First-principles data

According to LAK on r2SCAN geometries, an H atom (neighbours Ga at 1.68 Å (which has 4 O), Zn at 1.97 Å (2 O); nearest O at 2.55 and 2.59 Å) at an O vacancy holding one H (charge -1; as H on metal; the missing O was bonded to 1 In, 1 Ga and 1 Zn; nearest metals Zn at 1.5 Å, Ga at 1.9 Å, In at 2.2 Å, Zn at 2.7 Å and In at 3.1 Å) in amorphous InGaZnO4 of low density (5.24 g/cm³) (remark: such values missed their lab check, which had only other elements; a learned potential made the glass; metals trap two of the electrons, and in HSE06 such forms are almost never as stable as charge +1) has a quadrupole coupling C_Q of ²H of 0.053 MHz and a field-gradient asymmetry η of 0.22.

At the r²SCAN level, an H atom (of a hydroxyl; nearest O at 0.967 and 2.49 Å; its O has Zn at 1.89 Å (which has 4 O), Zn at 2.13 Å (6 O)) at interstitial H (charge -1; as a hydroxyl; nearest metals Ga at 2.3 Å, Zn at 2.3 Å, Zn at 2.4 Å, Zn at 2.6 Å and Zn at 2.7 Å) in amorphous Ga-Zn oxide (Ga:Zn = 1:2) (remark: such values missed their lab check, which had only other elements; a learned potential made the glass; metals trap two of the electrons, and in HSE06 such forms are almost never as stable as charge +1; includes a lasting rearrangement of the glass) shows a quadrupole coupling C_Q of ²H of 0.295 MHz and a field-gradient asymmetry η of 0.04.

According to LAK on r2SCAN geometries, an H atom (neighbours Zn at 1.63 Å (which has 3 O), Zn at 1.76 Å (3 O); nearest O at 2.66 and 2.71 Å) at an O vacancy holding one H (charge +1; as H on metal; the missing O was bonded to 1 In and 3 Zn; nearest metals Zn at 1.9 Å, Zn at 2.0 Å, Zn at 2.1 Å, Zn at 2.7 Å and In at 3.0 Å) in amorphous In-Zn oxide (In:Zn = 1:1) (remark: such values missed their lab check, which had only other elements; a learned potential made the glass; includes a lasting rearrangement of the glass) has a quadrupole coupling C_Q of ²H of 0.073 MHz and a field-gradient asymmetry η of 0.23.

At the r²SCAN level, an H atom (neighbours Zn at 1.76 Å (which has 3 O), In at 1.84 Å (5 O); nearest O at 2.75 and 2.75 Å; H at 2.28 Å) at an O vacancy holding two H (charge 0; as two H on metals; the missing O was bonded to 4 In and 1 Zn; nearest metals Zn at 1.7 Å, In at 2.4 Å, In at 2.6 Å, In at 2.7 Å and In at 2.7 Å) in amorphous In-Zn oxide (In:Zn = 5:1) (remark: such values missed their lab check, which had only other elements; a learned potential made the glass) shows a quadrupole coupling C_Q of ²H of 0.051 MHz and a field-gradient asymmetry η of 0.47.

At the HSE06 on r2SCAN geometries level, an H atom (neighbours In at 1.83 Å (which has 5 O), In at 2.18 Å (5 O), In at 2.44 Å (5 O); nearest O at 2.65 and 2.69 Å) at an O vacancy holding one H (charge +1; as H on metal; the missing O was bonded to 3 In and 1 Zn; nearest metals In at 1.9 Å, In at 2.2 Å, In at 2.3 Å, Ga at 3.5 Å and Zn at 3.5 Å) in amorphous In-Ga-Zn-O (In:Ga:Zn = 2:1:1) (remark: such values missed their lab check, which had only other elements; a learned potential made the glass; includes a lasting rearrangement of the glass) shows a quadrupole coupling C_Q of ²H of 0.034 MHz and a field-gradient asymmetry η of 0.59.

At the r²SCAN level, an H atom (neighbours Zn at 1.72 Å (which has 4 O), Zn at 1.76 Å (4 O); nearest O at 2.52 and 2.59 Å) at interstitial H (charge -1; as H on metal; nearest metals Zn at 1.7 Å, Zn at 1.8 Å, Ga at 2.5 Å, Zn at 3.1 Å and Ga at 3.3 Å) in amorphous ternary oxide containing gallium and zinc in a mole ratio of 1 to 1 (remark: such values missed their lab check, which had only other elements; a learned potential made the glass; usually not the lowest form at this charge; the sign means little, as η is near 1) shows a quadrupole coupling C_Q of ²H of 0.040 MHz and a field-gradient asymmetry η of 0.95.

At the LAK on r2SCAN geometries level, an H atom (of a hydroxyl; nearest O at 0.982 and 1.72 Å; its O has Ga at 1.85 Å (which has 5 O), Ga at 2.04 Å (5 O)) at interstitial H (charge +1; as a hydroxyl; nearest metals Zn at 2.4 Å, Ga at 2.4 Å, Ga at 2.5 Å, Ga at 2.5 Å and Zn at 2.6 Å) in amorphous In-Ga-Zn-O (In:Ga:Zn = 1:3:6) (remark: such values missed their lab check, which had only other elements; a learned potential made the glass; includes a lasting rearrangement of the glass) shows a quadrupole coupling C_Q of ²H of 0.230 MHz and a field-gradient asymmetry η of 0.11.

At the LAK on r2SCAN geometries level, an H atom (neighbours Zn at 1.75 Å (which has 3 O), In at 1.93 Å (5 O); nearest O at 2.81 and 2.90 Å) at an O vacancy holding one H (charge +1; as H on metal; the missing O was bonded to 1 In and 2 Zn; nearest metals Zn at 1.8 Å, In at 2.0 Å, Zn at 3.0 Å, Zn at 3.1 Å and Ga at 3.1 Å) in amorphous In-Ga-Zn-O (In:Ga:Zn = 1:1:4) (remark: such values missed their lab check, which had only other elements; a learned potential made the glass) shows a quadrupole coupling C_Q of ²H of 0.063 MHz and a field-gradient asymmetry η of 0.11.

At the HSE06 on r2SCAN geometries level, an H atom (of a hydroxyl; nearest O at 0.992 and 1.72 Å; its O has Ga at 1.92 Å (which has 5 O), Zn at 2.07 Å (4 O), In at 2.52 Å (5 O)) at interstitial H (charge +1; as a hydroxyl; nearest metals Zn at 2.3 Å, Ga at 2.4 Å, Zn at 2.7 Å, In at 2.8 Å and Ga at 2.9 Å) in amorphous In-Ga-Zn-O (In:Ga:Zn = 3:1:2) (remark: such values missed their lab check, which had only other elements; a learned potential made the glass) shows a quadrupole coupling C_Q of ²H of 0.218 MHz and a field-gradient asymmetry η of 0.05.

At the r²SCAN level, an H atom (neighbours Zn at 1.59 Å (which has 2 O), In at 2.33 Å (5 O); nearest O at 2.84 and 2.86 Å) at an O vacancy holding two H (charge +2; as one H on metal and a hydroxyl; the missing O was bonded to 1 In and 2 Zn; nearest metals Zn at 1.9 Å, In at 2.2 Å, Zn at 2.4 Å, In at 3.1 Å and Zn at 3.6 Å) in amorphous In-Ga-Zn-O (In:Ga:Zn = 2:1:3) (remark: such values missed their lab check, which had only other elements; a learned potential made the glass) shows a quadrupole coupling C_Q of ²H of 0.063 MHz and a field-gradient asymmetry η of 0.10.

At the HSE06 on r2SCAN geometries level, an H atom (of a hydroxyl; nearest O at 0.970 and 1.98 Å; its O has Zn at 1.96 Å (which has 3 O), In at 2.08 Å (6 O)) at an O vacancy holding two H (charge +2; as one H on metal and a hydroxyl; the missing O was bonded to 3 In and 1 Zn; nearest metals In at 2.0 Å, Zn at 2.1 Å, In at 2.3 Å, In at 2.7 Å and Ga at 3.1 Å) in amorphous In-Ga-Zn-O (In:Ga:Zn = 4:2:3) (remark: such values missed their lab check, which had only other elements; a learned potential made the glass) shows a quadrupole coupling C_Q of ²H of 0.281 MHz and a field-gradient asymmetry η of 0.08.

At the HSE06 on r2SCAN geometries level, an H atom (neighbours Ga at 1.62 Å (which has 4 O), In at 2.17 Å (5 O); nearest O at 2.46 and 2.49 Å; H at 2.28 Å) at an O vacancy holding two H (charge 0; as two H on metals; the missing O was bonded to 3 In and 1 Ga; nearest metals Ga at 1.9 Å, In at 2.2 Å, In at 2.3 Å, In at 2.5 Å and In at 3.4 Å) in amorphous ternary oxide containing indium and gallium in a mole ratio of 2 to 1 (remark: such values missed their lab check, which had only other elements; a learned potential made the glass) shows a quadrupole coupling C_Q of ²H of 0.056 MHz and a field-gradient asymmetry η of 0.45.

According to r²SCAN, an H atom (of a hydroxyl; nearest O at 0.970 and 2.19 Å; its O has Zn at 2.04 Å (which has 5 O), Zn at 2.10 Å (4 O), In at 2.32 Å (6 O)) at interstitial H (charge +1; as a hydroxyl; nearest metals Zn at 2.4 Å, Zn at 2.4 Å, Zn at 2.4 Å, In at 2.5 Å and In at 2.7 Å) in amorphous ternary oxide containing indium and zinc in a mole ratio of 1 to 3 (remark: such values missed their lab check, which had only other elements; a learned potential made the glass) has a quadrupole coupling C_Q of ²H of 0.283 MHz and a field-gradient asymmetry η of 0.04.

At the LAK on r2SCAN geometries level, an H atom (of a hydroxyl; nearest O at 0.967 and 2.35 Å; its O has Ga at 2.00 Å (which has 3 O), Ga at 2.03 Å (5 O)) at interstitial H (charge -1; as a hydroxyl; nearest metals Ga at 2.5 Å, Ga at 2.5 Å, Zn at 2.6 Å, Zn at 2.7 Å and Ga at 3.1 Å) in amorphous ternary oxide containing gallium and zinc in a mole ratio of 2 to 1 (remark: such values missed their lab check, which had only other elements; a learned potential made the glass; metals trap two of the electrons, and in HSE06 such forms are almost never as stable as charge +1; includes a lasting rearrangement of the glass) shows a quadrupole coupling C_Q of ²H of 0.296 MHz and a field-gradient asymmetry η of 0.04.

According to LAK on r2SCAN geometries, an H atom (neighbours In at 1.79 Å (which has 3 O), In at 2.06 Å (5 O); nearest O at 2.51 and 2.77 Å) at an O vacancy holding one H (charge +1; as H on metal; the missing O was bonded to 3 In; nearest metals In at 1.8 Å, In at 2.2 Å, In at 2.3 Å, In at 3.2 Å and In at 3.6 Å) in amorphous In-Ga-Zn-O (In:Ga:Zn = 10:1:1) (remark: such values missed their lab check, which had only other elements; a learned potential made the glass) has a quadrupole coupling C_Q of ²H of 0.066 MHz and a field-gradient asymmetry η of 0.32.

At the LAK on r2SCAN geometries level, an H atom (of a hydroxyl; nearest O at 0.995 and 1.62 Å; its O has Zn at 1.91 Å (which has 4 O), Ga at 1.98 Å (5 O), Zn at 2.46 Å (5 O)) at interstitial H (charge -1; as a hydroxyl; nearest metals Zn at 2.3 Å, Zn at 2.4 Å, Ga at 2.7 Å, Zn at 2.7 Å and Ga at 2.7 Å) in amorphous In-Ga-Zn-O (In:Ga:Zn = 2:2:1) (remark: such values missed their lab check, which had only other elements; a learned potential made the glass; the structure isn't a minimum in HSE06; metals trap two of the electrons, and in HSE06 such forms are almost never as stable as charge +1) shows a quadrupole coupling C_Q of ²H of 0.193 MHz and a field-gradient asymmetry η of 0.07.